[harmonic transition-state theory on RPBE//rev-vdW-DF2] Ir(CH₂CHCH₂)₃* → Ir(CH₂CHCH₂)₂(CH₂CHCH)* + H* on Ir(211) precovered with 7.7 NH/nm², periodic surface cell of 1.82 square nanometres (remark: the layer rearranges into a higher form than its reference, and a lower one may exist; may be too fast, as any rise to the separated fragments isn't counted; the reactant is unbound in this method, so this means little): log10 of the forward rate constant in s⁻¹ (200 °C) = 9.6, log10 of the forward rate constant in s⁻¹ (300 °C) = 10.1, log10 of the forward rate constant in s⁻¹ (400 °C) = 10.5
[spin-polarized r2SCAN+rVV10 on geometries relaxed without spin] short-circuited TaN(111)/Hf₀.₅Zr₀.₅O₂(001)/TaN(111) capacitor with a polar Pca2_1 film and Ta-terminated electrodes, 8 cation planes thick, ordered alloy, rock-salt TaN strained to fit the film, abrupt single-domain model, polarization counted from cubic fluorite, with 1/2 H added for each outermost cation at its top interface (remark: not checked against measurements; an electrode reconstructed): energy difference between the polarities (polarized up minus down) = -0.27 J/m²
[r²SCAN] amorphous In-Ga-Zn oxide (In:Ga:Zn = 1:3:6), O atom (bonded to 1 Ga and 2 Zn; 3.47 Å from the defect) at an O vacancy holding one H (charge -1; as H on metal; the missing O was bonded to 1 Ga and 3 Zn; nearest metals Zn at 1.7 Å, Ga at 1.8 Å, Zn at 2.1 Å, Zn at 2.1 Å and Ga at 3.4 Å) (remark: not checked against measurements; a learned potential made the glass; it may ionize in a larger cell; metals trap two of the electrons, and in HSE06 such forms are almost never as stable as charge +1; without the cell's charged background, about 0.2 eV higher per unit of positive charge; with the core hole its sign may differ): initial-state O 1s binding-energy shift (relative to its element's mean in the defect-free film) = -0.15 eV, initial-state O 1s binding-energy shift (relative to the same atom without the defect) = -0.35 eV
[HSE06 at r2SCAN's lattice] C (space group Fd-3m), S on C's site next to S on C's site, charge -2, Cs symmetry: mean distance from S to 2 C neighbours (for the defect's S, 96-site cell, one k-point) = 1.668 Å
[rev-vdW-DF2] reaction Hf(CH3O)(MeCp)2(NH2)* → Hf(MeCp)2(NH2)* + CH3O* on Hf/N-terminated HfN(100) (remark: this method missed its lab check): activation barrier from the adsorbed reactant = 1.19 eV
[r²SCAN] NiSi2 (space group Fm-3m), fluorite-type structure, in tension along [100], other stresses relaxed (remark: past the first instability in r2SCAN): transverse strain (along [010], at 55% tensile strain) = -10.6 %, transverse strain (along [010], at 57.5% tensile strain) = -10.8 %, transverse strain (along [010], at 60% tensile strain) = -10.8 %, transverse strain (along [010], at 62.5% tensile strain) = -11.0 %, transverse strain (along [010], at 65% tensile strain) = -11.1 %, transverse strain (along [010], at 67.5% tensile strain) = -11.2 %
[rev-vdW-DF2] α-cristobalite SiO2(101) with 4.9 single silanols per nm², band of the Si-O stretch of O bonded to Hf and Si (mixed with the Hf-O stretch of O bonded to Hf and Si; one mode per cell) at the reacting site before the step Hf-O-H* + GaMe3 → Hf-O-GaMe2* + CH4 (earlier: HfCl4 binds at O-H and loses Cl as HCl, then H2O replaces the grafted group's Cl with OH, releasing HCl (three times)), 1.6 nm² cell (remark: such values missed their lab check in r2SCAN+rVV10): harmonic wavenumber = 1020 cm-1
[r²SCAN] tetragonal Os₂Al₃ (space group #139), unsupported (001) film with a thickness of 2.83 nm, made, 20 atomic planes, both surfaces ending in Al 1.26 Å above the adjacent Os plane as cut: density of states at the Fermi level = 0.262 states/(eV atom)
[RPBE//r2SCAN+rVV10] (110)-oriented silicon in which every top surface atom carries one H atom, etch step (*Si)Si(OH)3 + H2O(g) + H2O(g) → *SiH + H2O(g) + Si(OH)4(g) (H2O breaking the last Si-Si back bond, with a second H2O as the proton's relay; once the site has reacted with 2 H2O), lateral cell size: 1.25 nm² (remark: not checked against measurements): co-adsorption energy of both molecules before reaction (negative if bound) = -0.45 eV
[r²SCAN] amorphous In-Ga-Zn oxide (In:Ga:Zn = 3:2:1), O atom (bonded to 1 In, 1 Ga and 2 Zn at 1.91 to 2.14 Å), defect-free, quenched sample 3 (remark: such values missed their lab check; a learned potential made the glass): quadrupole coupling C_Q of ¹⁷O = -1.68 MHz, field-gradient asymmetry η = 0.82
[HSE06 on r2SCAN geometries] amorphous gallium zinc oxide with an atomic Ga:Zn ratio of 1:2, Zn atom (bonded to 4 O; 3.99 Å from the defect) at an O vacancy (charge +2; the missing O was bonded to 1 Ga and 2 Zn; nearest metals Zn at 1.9 Å, Ga at 2.2 Å, Zn at 2.6 Å, Ga at 3.2 Å and Ga at 3.9 Å) (remark: such values missed their lab check; a learned potential made the glass; includes a lasting rearrangement of the glass): quadrupole coupling C_Q of ⁶⁷Zn = 20.6 MHz
[rev-vdW-DF2] MoSi₂(110) surface step PH₃(a) → PH₂(a) + H(a) (tetragonal phase, Mo/Si-terminated): P-H distance in the transition state (breaking bond) = 1.63 Å, magnitude of the transition state's imaginary frequency (rigid slab) = 66 cm-1, net Bader charge on the adsorbate in the transition state = -0.21 e, zero-point correction to the forward barrier = -0.08 eV
[r2SCAN+rVV10] non-crystalline Y₂O₃, one H2 molecule, most stable location in one simulation box, center-to-nearest-atom distance in undisturbed glass: 1.55 Å, shortest contact: H···O 2.40 Å (remark: not checked against measurements; a learned potential made the glass; bonds of the glass change; for the intact gas, which may also react with the glass): solution energy (from the free gas, negative if bound) = 0.23 eV, zero-point correction to the solution energy = 0.16 eV
[r2SCAN molecular dynamics] clean Cu(111), one impact of a neutral 25 eV Xe atom, normal incidence, aimed 0.1 Å from the topmost Cu atom, impact parameters 0.10 Å to top-layer Cu and 1.36 Å to Cu lying 2.1 Å below the top, slab temperature 0 K, depth measured from the topmost host atom (negative above it) (remark: one trajectory, not a mean): gain in potential energy (at 64.8 fs) = 10.01 eV, gain in potential energy (at 105 fs) = 12.63 eV, gain in potential energy (at 236.6 fs) = 11.51 eV, gain in potential energy (at 356.1 fs) = 6.06 eV, gain in potential energy (at 430.3 fs) = 4.12 eV, gain in potential energy (at 538 fs) = 4.97 eV
[rev-vdW-DF2] CH₃CHCHC on the (101) face of Al/Cu-terminated θ-CuAl₂: shortest bond from adsorbate C to surface Al = 2.00 Å, shortest bond from adsorbate C to surface Cu = 2.06 Å, longest C-C bond length within the adsorbate = 1.53 Å, longest C-H bond length within the adsorbate = 1.11 Å
[HSE06-D3(BJ)//r2SCAN+rVV10] (100) surface of β-ZrF₄, reaction Zr(OiPr)* + 3 F* → Zr vacancy + ZrF3(OiPr)(g) at a top Zr atom (originally bonded to 6 F), in-plane supercell area: 1.54 nm2 (remark: not checked against measurements): desorption energy of the etch product = 3.64 eV
[transition-state theory on RPBE with r2SCAN+rVV10's prefactor] single adsorbed ruthenium atom on (111)-oriented gold strained 1.5% in biaxial tension (remark: not checked against measurements; the prefactor is assumed, and may be tenfold off): rate per path of exchange with a surface atom (25 °C) = 1.1e+06 s⁻¹, rate per path of exchange with a surface atom (100 °C) = 2.2e+07 s⁻¹, rate per path of exchange with a surface atom (250 °C) = 6.2e+08 s⁻¹, rate per path of exchange with a surface atom (400 °C) = 4e+09 s⁻¹
[r2SCAN with half a core hole] amorphous gallium zinc oxide with an atomic Ga:Zn ratio of 1:5, O atom (neighbours Ga at 1.90 Å (which has 4 O), Ga at 2.02 Å (5 O), Zn at 2.06 Å (4 O), Zn at 2.12 Å (4 O); 3.36 Å from the defect) at an O vacancy (charge +2; the missing O was bonded to 1 Ga and 2 Zn; nearest metals Zn at 1.8 Å, Zn at 1.8 Å, Ga at 2.9 Å, Zn at 3.1 Å and Zn at 3.5 Å), broadening = 1 eV, energy calibrated to expt. ZnO peak (remark: such values missed their lab check; a learned potential made the glass): onset of the O K-edge absorption (where the cross-section reaches 0.25 Mb) = 532.13 eV, centroid of the O K-edge absorption (over 528 to 548 eV) = 538.91 eV, peak energy of the O K-edge absorption (1st of 3 peaks) = 534.2 eV, peak energy of the O K-edge absorption (2nd of 3 peaks) = 537.1 eV, peak energy of the O K-edge absorption (3rd of 3 peaks) = 539.2 eV
[RPBE on r2SCAN geometries] orthorhombic dinickel silicide (space group #62), Co diffusing by the vacancy mechanism, substitutional on the Ni site, paired with a Ni vacancy, b < a < c setting: magnetic moment of Co (at the transition state) = 0.14 μB
[r2SCAN with HSE06 band edges] zinc blende GeSi, Ta atom occupying a Si lattice site (remark: such peaks were too low in GaN): emission peak if radiative (hole capture at charge -1) = 0.59 eV
[PBEsol ΔSCF on r2SCAN+rVV10 geometries] Ru(0001), with a quarter layer of O in hcp hollows (2×2), F atom (in F5W; bonded to W; F-W 1.83 Å; one of 2 alike) of the adsorbed product of the step WF6 → WF5* + F*, coverage 0.99 per nm² (remark: its lab check passed, but had no case like this; the product may have lower forms): core-level F 1s binding energy (from the Fermi level, calibrated to one measured line) = 684.90 eV
[r2SCAN+rVV10] slab model of the tetragonal ZrO₂ (101) surface (P42/nmc, free-standing, 6 cation layers), indexed on a 3.6 × 3.6 × 5.2 Å cell, with 2 H2O taken up on each face, doped with 1 Ti for Zr per 45 Å² cell, dopants in the second cation layer (remark: this method missed its lab check): segregation energy from the film's middle (negative if favorable) = -0.128 eV per Ti
[RPBE//rev-vdW-DF2] the reaction NiCl2* → NiCl* + Cl* on Ni/Si-terminated NiSi(111) precovered with 7.8 Ni per nm², 1.16 nm² cell (remark: the barrier may be too high, as the path starts above the reactants' lowest state; the saddle has no imaginary mode on a rigid slab; the clean surface's value is doubtful): energy of the transition state less that on the clean surface, both relative to the gas = -0.25 eV
[rev-vdW-DF2//r2SCAN+rVV10] bare (010) face of beta-phase Ga₂O₃, reaction Ga(acac)* + Hacac(g) → Ga(acac)2* + H* (on O) at a top Ga atom (originally bonded to 3 O), in-plane supercell area: 1.37 nm2 (remark: not checked against measurements; a state may be metastable; crowded by its periodic images; the surface is metastable, as it has a lower form): reaction energy of the ligand's uptake = -2.02 eV